Simulation summary

formula & case & functional & remark & Δz of the departing fragment at 135.95 fs [angstrom] & Δz of the departing fragment at 177.26 fs [angstrom] & Δz of the departing fragment at 242.12 fs [angstrom] & Δz of the departing fragment at 305.22 fs [angstrom] & Δz of the departing fragment at 385.5 fs [angstrom] \\
\hline
hydroxylated m-HfO$_2$ ($\bar{1}$11) with 2.3/nm² terminal OH and 2.3/nm² bridging OH, subsequently modified by replacing OH with F (3.1/nm²) & recoil ejection of HfF from the surface, E$_{kick}$ = 20.18 eV away from the surface along its normal, on HfF as a whole incl. bridging ligands, single run, 6 Hf-O and 1 F-Hf anchoring bonds, Hf 2.01 Å below the topmost atom, 1.31 nm² cell, 0 K, fragment tracked as kicked atoms with attached ligands, dissociated ones removed & r2SCAN molecular dynamics & may be off, as the trajectory didn't conserve energy well & 3.50 & 4.01 & 4.51 & 5.00 & 5.51 \\